First-principles data

first activated complex formed as H3PO4 splits the cadmium–tellurium bond of Cd(OH)(H2O)2-TeH (a cluster mimicking CdTe) in aqueous solution, 3 further explicit waters, etchant at 1 mol/L, a path on which the metal first binds the new group; at this point: Cd-O forms by ωB97M-V/SMD//B3LYP-D4 => WBI of the Cd–Te bond to the leaving group 0.42, partial charge on the central Cd from IAO population analysis 1.45 e, intrinsic atomic orbital (IAO) charge of the departing tellurium -0.68 e, Wiberg bond index (WBI) for the incipient Cd–O bond 0.04